DFT results

r2SCAN meta-GGA gives Ca₂InVO₆ (P2₁/c, no. 14) a root-mean-square displacement of calcium atoms along a at 298 K of 0.088 angstrom, an rms displacement of Ca along the b axis at 298 K of 0.083 angstrom, a Ca c-axis RMS displacement at 298 K of 0.092 angstrom, a root-mean-square displacement of indium atoms along a at 298 K of 0.065 angstrom, an rms displacement of In along the b axis at 298 K of 0.062 angstrom and an In c-axis RMS displacement at 298 K of 0.062 angstrom. r2SCAN+U predicts that Ag2NiInF8 (P2/m) has a root-mean-square displacement of indium atoms along a at 298 K of 0.120 angstrom, an rms displacement of In along the b axis at 298 K of 0.089 angstrom, an In c-axis RMS displacement at 298 K of 0.116 angstrom, a root-mean-square displacement of fluorine atoms along a at 298 K of 0.173 angstrom, an rms displacement of F along the b axis at 298 K of 0.126 angstrom and a F c-axis RMS displacement at 298 K of 0.167 angstrom. r2SCAN+U predicts that ganomalite (Ca₅Pb₉MnSi₉O₃₃) has a Ca c-axis RMS displacement at 298 K of 0.078 angstrom, a root-mean-square displacement of calcium perpendicular to the c axis at 298 K of 0.108 angstrom, a Pb c-axis RMS displacement at 298 K of 0.096 angstrom, a root-mean-square displacement of lead perpendicular to the c axis at 298 K of 0.117 angstrom, a Mn c-axis RMS displacement at 298 K of 0.078 angstrom and a root-mean-square displacement of manganese perpendicular to the c axis at 298 K of 0.089 angstrom. r2SCAN meta-GGA gives MgSO₄ (magnesium sulfate) (Pnma, no. 62) a root-mean-square displacement of oxygen atoms along a at 298 K of 0.096 angstrom, an rms displacement of O along the b axis at 298 K of 0.099 angstrom and an O c-axis RMS displacement at 298 K of 0.097 angstrom. r2SCAN meta-GGA gives LaNiIn (P6̄2m, no. 189) a La c-axis RMS displacement at 298 K of 0.099 angstrom, a root-mean-square displacement of lanthanum perpendicular to the c axis at 298 K of 0.102 angstrom, a Ni c-axis RMS displacement at 298 K of 0.113 angstrom, a root-mean-square displacement of nickel perpendicular to the c axis at 298 K of 0.126 angstrom, an In c-axis RMS displacement at 298 K of 0.105 angstrom and a root-mean-square displacement of indium perpendicular to the c axis at 298 K of 0.097 angstrom. r2SCAN meta-GGA predicts that ZnP₃O₉ (Cc, no. 9) has a root-mean-square displacement of zinc atoms along a at 298 K of 0.095 angstrom, an rms displacement of Zn along the b axis at 298 K of 0.102 angstrom, a Zn c-axis RMS displacement at 298 K of 0.094 angstrom, a root-mean-square displacement of phosphorus atoms along a at 298 K of 0.087 angstrom, an rms displacement of P along the b axis at 298 K of 0.088 angstrom and a P c-axis RMS displacement at 298 K of 0.087 angstrom. r2SCAN meta-GGA gives Pr₂ZrS₅ (Pnma, no. 62) a root-mean-square displacement of sulfur atoms along a at 298 K of 0.091 angstrom, an rms displacement of S along the b axis at 298 K of 0.082 angstrom and a S c-axis RMS displacement at 298 K of 0.083 angstrom. r2SCAN meta-GGA gives BaSi7N10 (Pc) a root-mean-square displacement of nitrogen atoms along a at 298 K of 0.068 angstrom, an rms displacement of N along the b axis at 298 K of 0.068 angstrom and a N c-axis RMS displacement at 298 K of 0.066 angstrom.